gallium-doped Hf0.5Zr0.5O2, monoclinic P21/c polymorph, 6.25% cation-site substitution, 1.56% of O sites vacant as compensation, epitaxial constraint: polar phase (111), biaxial strain +2%, orientation of lowest energy for this phase, 1 SQS, Hf15Zr15Ga2O63 | LDA (remark: not checked against measurements) | minimum pseudocubic lattice parameter 4.903 Å | length of the middle pseudocubic axis 5.064 Å | longest pseudocubic lattice constant 5.245 Å
Si-doped orthorhombic Pbcn HfO2 with 6.25% of cation sites doped, epitaxial constraint: polar phase (001), biaxial strain 0%, orientation of lowest energy for this phase, 1 SQS, Hf30Si2O64 | r²SCAN (remark: not checked against measurements) | minimum pseudocubic lattice parameter 4.997 Å | length of the middle pseudocubic axis 5.298 Å | longest pseudocubic lattice constant 5.542 Å
P42/nmc tetragonal HfO2 containing 12.5% cerium on the metal sites, epitaxial constraint: polar phase (001), biaxial strain +2%, orientation of lowest energy for this phase, 1 SQS, Hf28Ce4O64 | r²SCAN (remark: not checked against measurements; the tetragonal cell is distorted, and is tetragonal only on average) | minimum pseudocubic lattice parameter 5.164 Å | length of the middle pseudocubic axis 5.187 Å | longest pseudocubic lattice constant 5.395 Å
Al:ZrO2 in the antipolar Pbca phase, 6.25 cation% Al, with compensating V_O on 1.56% of O sites, epitaxial constraint: polar phase (111), biaxial strain -2%, orientation of lowest energy for this phase, 1 SQS, Zr30Al2O63 | r²SCAN (remark: not checked against measurements) | minimum pseudocubic lattice parameter 5.024 Å | length of the middle pseudocubic axis 5.067 Å | longest pseudocubic lattice constant 5.202 Å
lanthanum and tantalum co-doped Hf0.5Zr0.5O2, monoclinic P21/c polymorph, 6.25% and 6.25% of cation sites respectively, zero pressure, one Hf14Zr14La2Ta2O64 SQS | LDA (remark: not checked against measurements) | minimum pseudocubic lattice parameter 5.100 Å | length of the middle pseudocubic axis 5.192 Å | longest pseudocubic lattice constant 5.243 Å
magnesium-doped HfO2, monoclinic P21/c polymorph, 9.38% cation-site substitution, 4.69% of O sites vacant as compensation, zero pressure, one Hf29Mg3O61 SQS | PBEsol (remark: not checked against measurements) | minimum pseudocubic lattice parameter 5.112 Å | length of the middle pseudocubic axis 5.129 Å | longest pseudocubic lattice constant 5.269 Å
lanthanum- and fluorine-doped tetragonal Hf0.5Zr0.5O2 (space group P42/nmc) with La on 6.25% of the cation sites and F on 3.12% of the anion sites, zero pressure, one Hf15Zr15La2O62F2 SQS | r²SCAN (remark: not checked against measurements; the tetragonal cell has distorted in this method) | minimum pseudocubic lattice parameter 5.132 Å | length of the middle pseudocubic axis 5.144 Å | longest pseudocubic lattice constant 5.261 Å
tetragonal (P42/nmc) ZrO2 with Zn on 3.12% of the cation sites and Mo on 3.12% of the cation sites, stress-free, one quasi-random Zr30ZnMoO64 cell | r²SCAN (remark: not checked against measurements) | minimum pseudocubic lattice parameter 5.092 Å | length of the middle pseudocubic axis 5.092 Å | longest pseudocubic lattice constant 5.231 Å
m-phase HfO2 (P21/c) with a carbon content of 12.5% of all cations, zero pressure, one Hf28C4O64 SQS | LDA (remark: not checked against measurements) | minimum pseudocubic lattice parameter 5.065 Å | length of the middle pseudocubic axis 5.074 Å | longest pseudocubic lattice constant 5.282 Å
tetragonal (P42/nmc) phase of ZrO2 doped with Y on 6.25% of cation sites, with 1.56% of the O sites vacant for charge compensation, epitaxial constraint: polar phase (111), biaxial strain +2%, orientation of lowest energy for this phase, 1 SQS, Zr30Y2O63 | LDA (remark: not checked against measurements; the tetragonal cell is distorted, and is tetragonal only on average) | minimum pseudocubic lattice parameter 5.078 Å | length of the middle pseudocubic axis 5.094 Å | longest pseudocubic lattice constant 5.170 Å
monoclinic (P21/c) ZrO2 with La on 6.25% of the cation sites and compensating vacancies on 1.56% of the O sites, with the dopants filling adjacent cation planes in turn, normal to the polar phase's b axis, stress-free, Zr30La2O63 cell | r2SCAN+rVV10 (remark: not checked against measurements) | minimum pseudocubic lattice parameter 5.149 Å | length of the middle pseudocubic axis 5.263 Å | longest pseudocubic lattice constant 5.297 Å
La/Y co-doped ZrO2 (3.12/3.12 cat.%, antipolar o-phase, Pbca) with 1.56% of its O sites vacant for charge balance, zero pressure, one Zr30LaYO63 SQS | LDA (remark: not checked against measurements) | minimum pseudocubic lattice parameter 5.003 Å | length of the middle pseudocubic axis 5.063 Å | longest pseudocubic lattice constant 5.227 Å
Si-doped antipolar orthorhombic Pbca Hf0.5Zr0.5O2 with 6.25% of the cation sites occupied by Si, zero pressure, one Hf15Zr15Si2O64 SQS | PBEsol (remark: not checked against measurements) | minimum pseudocubic lattice parameter 4.990 Å | length of the middle pseudocubic axis 5.055 Å | longest pseudocubic lattice constant 5.193 Å
tetragonal (P42/nmc) phase of ZrO2 doped with Er on 18.8% of cation sites, with 4.69% of the O sites vacant for charge compensation, zero pressure, one Zr26Er6O61 SQS | LDA (remark: not checked against measurements; nearer to cubic than to tetragonal) | minimum pseudocubic lattice parameter 5.077 Å | length of the middle pseudocubic axis 5.080 Å | longest pseudocubic lattice constant 5.081 Å
tetragonal Hf0.5Zr0.5O2:Sc,Nb (P42/nmc, 12.5% Sc and 12.5% Nb relative to all cations), zero pressure, one Hf12Zr12Sc4Nb4O64 SQS | r²SCAN (remark: not checked against measurements) | minimum pseudocubic lattice parameter 5.062 Å | length of the middle pseudocubic axis 5.070 Å | longest pseudocubic lattice constant 5.220 Å
Y:Hf0.5Zr0.5O2 in the antipolar Pbca phase, 6.25 cation% Y, with compensating V_O on 1.56% of O sites, epitaxial constraint: polar phase (001), biaxial strain -3%, orientation of lowest energy for this phase, 1 SQS, Hf15Zr15Y2O63 | PBEsol (remark: not checked against measurements) | minimum pseudocubic lattice parameter 4.898 Å | length of the middle pseudocubic axis 5.096 Å | longest pseudocubic lattice constant 5.295 Å
tetragonal (P42/nmc) phase of ZrO2 doped with Sr on 3.12% of cation sites, with 1.56% of the O sites vacant for charge compensation, epitaxial constraint: polar phase (001), biaxial strain +1%, orientation of lowest energy for this phase, 1 SQS, Zr31SrO63 | PBEsol (remark: not checked against measurements; the tetragonal cell is distorted, and is tetragonal only on average) | minimum pseudocubic lattice parameter 5.073 Å | length of the middle pseudocubic axis 5.106 Å | longest pseudocubic lattice constant 5.319 Å
P42/nmc tetragonal HfO2 containing 6.25% cerium on the metal sites, epitaxial constraint: polar phase (111), biaxial strain -3%, orientation of lowest energy for this phase, 1 SQS, Hf30Ce2O64 | r²SCAN (remark: not checked against measurements; the tetragonal cell is distorted, and is tetragonal only on average) | minimum pseudocubic lattice parameter 5.140 Å | length of the middle pseudocubic axis 5.148 Å | longest pseudocubic lattice constant 5.291 Å
Pb:ZrO2 in the antipolar Pbca phase, 6.25 cation% Pb, with compensating V_O on 3.12% of O sites, zero pressure, one Zr30Pb2O62 SQS | PBEsol (remark: not checked against measurements) | minimum pseudocubic lattice parameter 5.008 Å | length of the middle pseudocubic axis 5.114 Å | longest pseudocubic lattice constant 5.275 Å
monoclinic (P21/c) Hf0.5Zr0.5O2, clamped to the polar phase's (111) plane at -2% biaxial strain, in its own lowest orientation, one quasi-random Hf16Zr16O64 cell | r2SCAN+rVV10 (remark: not checked against measurements; the monoclinic phase is strongly distorted) | minimum pseudocubic lattice parameter 5.041 Å | length of the middle pseudocubic axis 5.156 Å | longest pseudocubic lattice constant 5.351 Å
gallium and tantalum co-doped Hf0.5Zr0.5O2, monoclinic P21/c polymorph, 3.12% and 3.12% of cation sites respectively, zero pressure, one Hf15Zr15GaTaO64 SQS | HSE06 (remark: not checked against measurements) | minimum pseudocubic lattice parameter 5.126 Å | length of the middle pseudocubic axis 5.164 Å | longest pseudocubic lattice constant 5.313 Å
m-phase ZrO2 (P21/c) with a cerium content of 6.25% of all cations, epitaxial constraint: polar phase (111), biaxial strain -3%, orientation of lowest energy for this phase, 1 SQS, Zr30Ce2O64 | LDA (remark: not checked against measurements) | minimum pseudocubic lattice parameter 5.074 Å | length of the middle pseudocubic axis 5.105 Å | longest pseudocubic lattice constant 5.200 Å
La:Hf0.5Zr0.5O2 in the antipolar Pbca phase, 6.25 cation% La, with compensating V_O on 1.56% of O sites, epitaxial constraint: polar phase (001), biaxial strain +3%, orientation of lowest energy for this phase, 1 SQS, Hf15Zr15La2O63 | PBEsol (remark: not checked against measurements) | minimum pseudocubic lattice parameter 4.917 Å | length of the middle pseudocubic axis 5.212 Å | longest pseudocubic lattice constant 5.429 Å
Ce-doped antipolar orthorhombic Pbca ZrO2 with 6.25% of the cation sites occupied by Ce, zero pressure, one Zr30Ce2O64 SQS | r2SCAN+rVV10 | minimum pseudocubic lattice parameter 5.061 Å | length of the middle pseudocubic axis 5.110 Å | longest pseudocubic lattice constant 5.277 Å
magnesium-doped HfO2, monoclinic P21/c polymorph, 3.12% cation-site substitution, 1.56% of O sites vacant as compensation, epitaxial constraint: polar phase (111), biaxial strain -1%, orientation of lowest energy for this phase, 1 SQS, Hf31MgO63 | PBEsol (remark: not checked against measurements; the monoclinic phase is strongly distorted) | minimum pseudocubic lattice parameter 5.035 Å | length of the middle pseudocubic axis 5.148 Å | longest pseudocubic lattice constant 5.354 Å
Ge-doped antipolar orthorhombic Pbca ZrO2 with 3.12% of the cation sites occupied by Ge, zero pressure, one Zr31GeO64 SQS | r²SCAN (remark: not checked against measurements) | minimum pseudocubic lattice parameter 5.040 Å | length of the middle pseudocubic axis 5.089 Å | longest pseudocubic lattice constant 5.254 Å
polar orthorhombic (Pca21) ZrO2 with Ge on 6.25% of the cation sites, epitaxial constraint: polar phase (001), biaxial strain +2%, orientation of lowest energy for this phase, 1 SQS, Zr30Ge2O64 | r²SCAN (remark: not checked against measurements) | minimum pseudocubic lattice parameter 5.000 Å | length of the middle pseudocubic axis 5.154 Å | longest pseudocubic lattice constant 5.425 Å
tetragonal (P42/nmc) phase of ZrO2 doped with Bi on 12.5% of cation sites, with 3.12% of the O sites vacant for charge compensation, zero pressure, one Zr28Bi4O62 SQS | r²SCAN (remark: not checked against measurements) | minimum pseudocubic lattice parameter 5.136 Å | length of the middle pseudocubic axis 5.147 Å | longest pseudocubic lattice constant 5.269 Å
monoclinic (P21/c) HfO2 with uncompensated vacancies on 1.56% of the O sites, clamped to the polar phase's (001) plane at 0% biaxial strain, in its own lowest orientation, Hf32O63 cell | r2SCAN+rVV10 (remark: not checked against measurements) | minimum pseudocubic lattice parameter 5.017 Å | length of the middle pseudocubic axis 5.230 Å | longest pseudocubic lattice constant 5.233 Å
scandium-doped HfO2, monoclinic P21/c polymorph, 6.25% cation-site substitution, 1.56% of O sites vacant as compensation, epitaxial constraint: polar phase (001), biaxial strain -3%, orientation of lowest energy for this phase, 1 SQS, Hf30Sc2O63 | r²SCAN (remark: not checked against measurements) | minimum pseudocubic lattice parameter 4.879 Å | length of the middle pseudocubic axis 5.083 Å | longest pseudocubic lattice constant 5.410 Å
monoclinic (P21/c) Hf0.5Zr0.5O2 with Al on 6.25% of the cation sites, compensating vacancies on 1.56% of the O sites and uncompensated vacancies on 3.12% of the O sites, stress-free, one quasi-random Hf15Zr15Al2O61 cell | r2SCAN+rVV10 (remark: not checked against measurements) | minimum pseudocubic lattice parameter 5.096 Å | length of the middle pseudocubic axis 5.163 Å | longest pseudocubic lattice constant 5.257 Å
tetragonal (P42/nmc) phase of HfO2 doped with Gd on 6.25% of cation sites, with 1.56% of the O sites vacant for charge compensation, epitaxial constraint: polar phase (001), biaxial strain -1%, orientation of lowest energy for this phase, 1 SQS, Hf30Gd2O63 | LDA (remark: not checked against measurements) | minimum pseudocubic lattice parameter 4.946 Å | length of the middle pseudocubic axis 5.047 Å | longest pseudocubic lattice constant 5.147 Å